First-principles data

With DFT-r2SCAN, we obtain for thortveitite-type Ca<sub>2</sub>As<sub>2</sub>O<sub>7</sub> in C2/m an elastic modulus c<sub>11</sub> of 169 GPa, an elastic modulus c<sub>12</sub> of 50.4 GPa, an elastic modulus c<sub>13</sub> of 65.0 GPa, an elastic modulus c<sub>22</sub> of 122 GPa, an elastic modulus c<sub>23</sub> of 80.4 GPa and an elastic modulus c<sub>33</sub> of 124 GPa. Calculations on NbRhAl in P6<sub>3</sub>/mmc with DFT-r2SCAN yield an elastic modulus c<sub>11</sub> of 310 GPa, an elastic modulus c<sub>12</sub> of 164 GPa, an elastic modulus c<sub>13</sub> of 115 GPa, an elastic modulus c<sub>33</sub> of 357 GPa and an elastic modulus c<sub>44</sub> of 36.8 GPa. Calculations on ordered Sr<sub>1.5</sub>Ca<sub>0.5</sub>N in C2/m with r2SCAN+rVV10 yield an elastic modulus c<sub>46</sub> of -12.6 GPa. With DFT-r2SCAN, we obtain for Nd<sub>2</sub>ZrSe<sub>5</sub> in Pnma an elastic modulus c<sub>44</sub> of 45.3 GPa, an elastic modulus c<sub>55</sub> of 34.7 GPa and an elastic modulus c<sub>66</sub> of 41.7 GPa. Calculations on Au<sub>3</sub>Ge<sub>2</sub>Sb<sub>2</sub> in C2/m with DFT-r2SCAN yield an elastic modulus c<sub>11</sub> of 80.9 GPa, an elastic modulus c<sub>12</sub> of 62.8 GPa, an elastic modulus c<sub>13</sub> of 52.4 GPa, an elastic modulus c<sub>22</sub> of 108 GPa, an elastic modulus c<sub>23</sub> of 72.4 GPa and an elastic modulus c<sub>33</sub> of 117 GPa. With DFT-r2SCAN, we obtain for AgSeO₄ in P1̄, no. 2 an elastic modulus c<sub>24</sub> of -12.7 GPa, an elastic modulus c<sub>25</sub> of -8.1 GPa, an elastic modulus c<sub>26</sub> of 12.1 GPa, an elastic modulus c<sub>34</sub> of -22.8 GPa, an elastic modulus c<sub>35</sub> of -3.6 GPa and an elastic modulus c<sub>36</sub> of 8.5 GPa. With DFT-r2SCAN, we obtain for Mg5Ga in Cmmm an elastic modulus c<sub>44</sub> of 28.7 GPa, an elastic modulus c<sub>55</sub> of 27.8 GPa and an elastic modulus c<sub>66</sub> of 26.6 GPa. With r2SCAN+U, we obtain for Ni<sub>5</sub>P<sub>6</sub>TeO<sub>24</sub> in R3 an elastic modulus c<sub>15</sub> of 0.7 GPa. With DFT-r2SCAN, we obtain for Al<sub>2</sub>(HPO<sub>3</sub>)<sub>3</sub>·4H<sub>2</sub>O in P2<sub>1</sub> an elastic modulus c<sub>44</sub> of 33.2 GPa, an elastic modulus c<sub>55</sub> of 17.8 GPa, an elastic modulus c<sub>66</sub> of 33.5 GPa, an elastic modulus c<sub>15</sub> of -4.1 GPa, an elastic modulus c<sub>25</sub> of 1.5 GPa and an elastic modulus c<sub>35</sub> of 3.2 GPa. With DFT-r2SCAN, we obtain for Ca<sub>3</sub>Pt<sub>7</sub>Ga<sub>2</sub> in R-3m an elastic modulus c<sub>11</sub> of 234 GPa, an elastic modulus c<sub>12</sub> of 90.8 GPa, an elastic modulus c<sub>13</sub> of 95.0 GPa, an elastic modulus c<sub>33</sub> of 262 GPa, an elastic modulus c<sub>44</sub> of 49.7 GPa and an elastic modulus c<sub>14</sub> of 11.8 GPa. With r2SCAN+rVV10, we obtain for Mn(SeO4)2 in C2/m an elastic modulus c<sub>11</sub> of 23.7 GPa, an elastic modulus c<sub>12</sub> of 14.0 GPa, an elastic modulus c<sub>13</sub> of 7.1 GPa, an elastic modulus c<sub>22</sub> of 18.0 GPa, an elastic modulus c<sub>23</sub> of 13.9 GPa and an elastic modulus c<sub>33</sub> of 148 GPa. Calculations on FePd<sub>2</sub>Pt<sub>9</sub> in P4/mmm with DFT-r2SCAN yield an elastic modulus c<sub>11</sub> of 319 GPa, an elastic modulus c<sub>12</sub> of 216 GPa, an elastic modulus c<sub>13</sub> of 209 GPa, an elastic modulus c<sub>33</sub> of 325 GPa, an elastic modulus c<sub>44</sub> of 92.7 GPa and an elastic modulus c<sub>66</sub> of 111 GPa. With DFT-r2SCAN, we obtain for Sc<sub>2</sub>CoPd in P4/mmm an elastic modulus c<sub>11</sub> of 186 GPa, an elastic modulus c<sub>12</sub> of 77.8 GPa, an elastic modulus c<sub>13</sub> of 73.8 GPa, an elastic modulus c<sub>33</sub> of 187 GPa, an elastic modulus c<sub>44</sub> of 52.9 GPa and an elastic modulus c<sub>66</sub> of 58.8 GPa. With r2SCAN+rVV10, we obtain for K2[B(OH)3](C2O4) in Pnma an elastic modulus c<sub>44</sub> of 2.2 GPa, an elastic modulus c<sub>55</sub> of 32.1 GPa and an elastic modulus c<sub>66</sub> of 1.0 GPa. With r2SCAN+U, we obtain for SrCoRhO<sub>6</sub> in P1 an elastic modulus c<sub>44</sub> of 43.5 GPa, an elastic modulus c<sub>55</sub> of 42.0 GPa, an elastic modulus c<sub>66</sub> of 57.8 GPa, an elastic modulus c<sub>14</sub> of -0.3 GPa, an elastic modulus c<sub>15</sub> of 19.2 GPa and an elastic modulus c<sub>16</sub> of 7.3 GPa. Calculations on gamma-GaSe with r2SCAN+rVV10 yield an elastic modulus c<sub>11</sub> of 105 GPa, an elastic modulus c<sub>12</sub> of 27.1 GPa, an elastic modulus c<sub>13</sub> of 10.4 GPa, an elastic modulus c<sub>33</sub> of 32.5 GPa, an elastic modulus c<sub>44</sub> of 9.9 GPa and an elastic modulus c<sub>14</sub> of 2.7 GPa. With DFT-r2SCAN, we obtain for Ta<sub>2</sub>TeSe<sub>2</sub> in P2<sub>1</sub>/m an elastic modulus c<sub>11</sub> of 124 GPa, an elastic modulus c<sub>12</sub> of 36.9 GPa, an elastic modulus c<sub>13</sub> of 49.6 GPa, an elastic modulus c<sub>22</sub> of 127 GPa, an elastic modulus c<sub>23</sub> of 60.4 GPa and an elastic modulus c<sub>33</sub> of 125 GPa. Calculations on CaCu4Si3 in P4/mmm with DFT-r2SCAN yield an elastic modulus c<sub>11</sub> of 195 GPa, an elastic modulus c<sub>12</sub> of 49.6 GPa, an elastic modulus c<sub>13</sub> of 76.5 GPa, an elastic modulus c<sub>33</sub> of 206 GPa, an elastic modulus c<sub>44</sub> of 48.6 GPa and an elastic modulus c<sub>66</sub> of 36.3 GPa. With DFT-r2SCAN, we obtain for Ca<sub>10</sub>(AsO<sub>4</sub>)<sub>6</sub>S in P-3 an elastic modulus c<sub>11</sub> of 129 GPa, an elastic modulus c<sub>12</sub> of 54.3 GPa, an elastic modulus c<sub>13</sub> of 57.9 GPa, an elastic modulus c<sub>33</sub> of 156 GPa, an elastic modulus c<sub>44</sub> of 39.8 GPa and an elastic modulus c<sub>14</sub> of -0.9 GPa. With r2SCAN+U, we obtain for Sr<sub>2</sub>CoInO<sub>5</sub> in Cmc2<sub>1</sub> an elastic modulus c<sub>11</sub> of 199 GPa, an elastic modulus c<sub>12</sub> of 58.3 GPa, an elastic modulus c<sub>13</sub> of 45.7 GPa, an elastic modulus c<sub>22</sub> of 165 GPa, an elastic modulus c<sub>23</sub> of 70.2 GPa and an elastic modulus c<sub>33</sub> of 114 GPa. With r2SCAN+rVV10, we obtain for SrLa<sub>3</sub>Se<sub>4</sub> in Cmmm an elastic modulus c<sub>44</sub> of 21.2 GPa, an elastic modulus c<sub>55</sub> of 76.5 GPa and an elastic modulus c<sub>66</sub> of 21.6 GPa. With DFT-r2SCAN, we obtain for WNiPt3 in C2/c an elastic modulus c<sub>46</sub> of -35.4 GPa. With DFT-r2SCAN, we obtain for Y<sub>3</sub>PtAl<sub>3</sub> in C2/m an elastic modulus c<sub>11</sub> of 132 GPa, an elastic modulus c<sub>12</sub> of 51.2 GPa, an elastic modulus c<sub>13</sub> of 42.7 GPa, an elastic modulus c<sub>22</sub> of 119 GPa, an elastic modulus c<sub>23</sub> of 70.7 GPa and an elastic modulus c<sub>33</sub> of 117 GPa. Calculations on As<sub>2</sub>Te<sub>2</sub>S in P-1 with r2SCAN+rVV10 yield an elastic modulus c<sub>24</sub> of -2.7 GPa, an elastic modulus c<sub>25</sub> of 1.9 GPa, an elastic modulus c<sub>26</sub> of 6.2 GPa, an elastic modulus c<sub>34</sub> of 1.7 GPa, an elastic modulus c<sub>35</sub> of -8.2 GPa and an elastic modulus c<sub>36</sub> of -2.0 GPa.